Simulation summary

We ran r²SCAN on an O atom (bonded to 2 In and 2 Ga; 2.11 Å from the defect) at an O vacancy holding two H (charge 0; as two H on metals; the missing O was bonded to 3 Ga; nearest metals Ga at 1.6 Å, Ga at 2.1 Å, Ga at 2.8 Å, Ga at 2.9 Å and Zn at 3.3 Å) in melt-quenched amorphous InGaZnO4 (quench rate 3 K/ps) (remark: not checked against measurements; a learned potential made the glass; includes a lasting rearrangement of the glass; with the core hole its sign may differ) and found that its initial-state O 1s binding-energy shift (relative to its element's mean in the defect-free film) is -0.26 eV and its initial-state O 1s binding-energy shift (relative to the same atom without the defect) is 0.22 eV.
We ran HISS on a Si vacancy in low quartz (silicon(IV) oxide) (total magnetic moment 0 μB for q = -2 and 1 μB for q = -3) (remark: a lower electronic state was found; an unsure charge correction; one vibration describes it poorly; such barriers missed their lab check, and real ones can be far lower) and found that its classical capture barrier from the configuration-coordinate curves (electron capture at charge -2) is 0.25 eV.